Computed values

Formula; Space group; System; Functional; Remark; Result; expt.
Na3AsS4; P-421c; (001) surface, 7.2 Å film; PBE; -; "nearest-neighbor distance averaged over all atoms 2.441 angstrom; height difference between the highest and lowest nuclei in the film 6.596 angstrom; shortest interatomic contact 2.186 angstrom"; -
MgO; -; (001) film, ca. 8 Å thick; PBE+D3; -; calculated lowest direct bandgap 3.910 eV; -
rock-salt CdS(001) surface; Fm-3m, cubic; 10.8 Å thick film; HSE06; -; electron affinity χ 4.4 eV; CdS (P63mc): electron affinity = 4.5 eV
C40 VSi2(0001) surface; -; 10.6 Å thick film; r²SCAN; doubtful: it includes the strain energy of another functional's geometry; surface energy σ 2.1 J/m2; -
AuAgLi2O2; Fmmm, orthorhombic; -; SevenNet-0 (machine-learned potential); -; formation energy from the elements -1.0 eV/atom; -
PtCoSi2(001) surface; P2_1, monoclinic; 14.1 Å thick film; PBE; -; mean density of states in a window of roughly ±0.2 eV centred on E_F 0.342 states/eV per atom; -
In5P3As2; Cm, monoclinic; neutral vacancy on the P sublattice (site 2 of 3), supercell of 30 atoms; LDA; doubtful; "total magnetization of the cell 0.000 Bohr magnetons; largest local spin magnetic moment μ_spin 0.000 Bohr magnetons"; -
Al2InP3; Imm2, orthorhombic; -; PBEsol; -; "calculated largest spacing between adjacent energy levels near the Fermi level 1.424 eV; calculated E_gap (HOMO-LUMO) 1.424 eV"; -
Al5N3As2; I-4m2, tetragonal; -; vdW-DF; doubtful; mean density of states in a window of roughly ±0.2 eV centred on E_F 0.029 states/eV per atom; -
Ni3PdCo3Fe; P-4m2, tetragonal; -; PBEsol; -; "mean density of states in a window of roughly ±0.4 eV centred on E_F 1.102 states/eV per atom; spin polarization near E_F -60.01 %; largest local spin magnetic moment μ_spin 2.608 Bohr magnetons"; -
BeO(001) surface; P4_2/mnm, tetragonal; 4.0 Å thick film; PBEsol; -; surface energy σ 2.0 J/m2; -
AuRu7; C2/c, monoclinic; pair in the middle configuration; PBEsol; -; "mean density of states in a window of roughly ±0.4 eV centred on E_F 0.964 states/eV per atom; binding energy E_b of the defect pair (negative for attraction) -0.136 eV"; -